Calculated properties

Within r²SCAN, Ho2RuB6 (space group Pbam) is found to have a unscreened plasma energy of free electrons of 1.71 eV, a least unscreened plasma energy over polarisations of 1.29 eV, a lowest plasmon of 20.20 eV, a sunlight absorbed by an opaque piece of 54 %, a daylight through a 10 nm film of 23 % and a width of hyperbolic range of 0.00 eV.